Calculated properties

K3P in P63/mmc, hexagonal by an optimally tuned hybrid => theoretical VBM–CBM gap 1.21 eV
NbBr4F in I-4, tetragonal, start: r²SCAN by GW (G0W0@r2SCAN) => theoretical VBM–CBM gap 3.57 eV
Hf2GeO6 in C2/c by evGW0 => theoretical VBM–CBM gap 6.38 eV
Rb3Bi2Br9 in R3, rhombohedral by HSE06 hybrid DFT => theoretical VBM–CBM gap 4.17 eV; vs observed: Rb3Bi2Br9 (orthorhombic, Pnma): band gap 2.62 eV